formula  space group  system  theory  remark  result
hexagonal Sr-Au compound SrAu5  P6/mmm  -  GGA-PBE  -  density of states within about 0.2 eV of the Fermi energy 0.349 states/eV per atom
PtCu3  Pm-3m  -  WC  -  density of states within about 0.2 eV of the Fermi energy 0.470 states/eV per atom; average Fermi velocity 5.113 10⁵ m/s
ZrCuPb  P63/mmc  -1.2% biaxial strain in the (0001) plane  rev-vdW-DF2  -  density of states within about 0.2 eV of the Fermi energy 0.376 states/eV per atom
cubic antimony  Pm-3m  -  SCAN  doubtful  density of states within about 0.2 eV of the Fermi energy 0.489 states/eV per atom